Simulation summary

r2SCAN predicts that GeO₆Sc₂Sn (space group R3) has a hole effective mass mh* harmonically averaged over directions of 2.183 m0.
PBEsol predicts that Ti6HfNb2In3 (space group Cmmm) (-2.4% biaxial strain in the (001) plane) (remark: without LO-TO splitting) has a maximum zone-center phonon frequency (no LO-TO splitting) of 252 1/cm.
HSE06 gives Hg₂Mg₂Se₃Te (space group Cm) a computed band gap Eg of 1.12 eV.
r2SCAN gives W2IrNi (space group P4/mmm) a density of 18.21 g/cm3, an average nearest-neighbour interatomic distance of 2.669 Å, a cell length a of 2.723 Å, a cell length c of 7.608 Å and an average nearest-neighbor distance at the 12-coordinate Ni site of 2.675 Å.